Calculated properties

Mg₂YBiO₆ (No. 146) was studied in GGA-PBEsol, where its computed widest gap near the Fermi level equals 3.392 eV and its computed gap between filled and empty levels equals 1.816 eV.

RbLiPdF6 (P312) was studied in r²SCAN, where its computed widest gap near the Fermi level equals 2.809 eV and its computed gap between filled and empty levels equals 2.809 eV.

Within LDA, α-SnSe (Pnma) is found to have a computed widest gap near the Fermi level of 0.571 eV and a computed gap between filled and empty levels of 0.571 eV. Experimentally, it has a band gap of 0.9 eV (orthorhombic).

The neutral Nb self-interstitial (Nbᵢ) in ScAlNb₂O₈ (No. 8) (supercell size: 36 atoms) was studied in TASK, where its computed widest gap near the Fermi level equals 3.256 eV and its computed gap between filled and empty levels equals 0.288 eV.

A Ba atom occupying a Sr lattice site (BaSr) in Sr₃ScRhO₆ (No. 167) (substituted fraction x = 1/12) was studied in DD-PBE0, where its computed widest gap near the Fermi level equals 4.627 eV and its computed gap between filled and empty levels equals 4.627 eV.

Within HSE06, a Lu atom occupying an Ag lattice site (LuAg) in monoclinic silver(I) carbonate (substituted fraction x = 1/12) is found to have a computed widest gap near the Fermi level of 1.407 eV and a computed gap between filled and empty levels of 1.407 eV. Experiment gives undoped Ag2CO3 (monoclinic, P21/m) a band gap of 2.5 eV.

Within HSE06, an Al atom occupying an In lattice site (AlIn) (next to 2 As and 2 P) in In₂Ga₄PAs₅ (No. 8) (substituted fraction x = 1/6) is found to have a computed widest gap near the Fermi level of 1.209 eV and a computed gap between filled and empty levels of 1.209 eV.

Within HSE06+D3(BJ), a Si atom occupying a Se lattice site (SiSe) (6-fold site) in Sb₂Se₂Te (No. 160) (substituted fraction x = 1/14) is found to have a computed widest gap near the Fermi level of 0.491 eV and a computed gap between filled and empty levels of 0.000 eV.